DFT results

Calculations on a defect pair of La-site Hf and an O vacancy in hexagonal lanthana (charge -2, spin 3/2, on the O site with 4 La at a mean 2.39 Å, about C3v symmetry, nucleus: La with 7 O at 2.36 to 2.80 Å, 3.69 Å from the atom with the most spin) with PBEsol on HSE06 geometries (remark: hardly checked against measurements for such a metal; the ground state is unsure; the orbital term is left out, and may be large; the isotropic part lacks core polarization) yield an A_iso(¹³⁹La) of 52.6 MHz and an anisotropic ¹³⁹La hyperfine coupling constant b (A∥ = a + 2b) of 6.27 MHz.